Computed values

formula; space group; case; functional; remark; result
ZrS; P4/nmm; Li substituting for Zr, 25% Li; GFN1-xTB (tight binding); -; density of states within about 0.4 eV of the Fermi energy 2.675 states/eV per atom
LaYAgCu(110) surface; P4mm; 7.5 Å thick; PBEsol; -; surface energy γ 1.02 J m-2
SnGe2Si13; P-42m; Ge-site In (site 1 of 2), 1 out of 4; PBEsol; doubtful; "net spin magnetisation per cell 0.236 μB; maximum spin magnetic moment on a single atom 0.020 μB"
HfGeO4; I4_1/amd; Ge-site Ga, 1 out of 8; r²SCAN; -; "net spin magnetisation per cell 1 μB; maximum spin magnetic moment on a single atom 0.136 μB"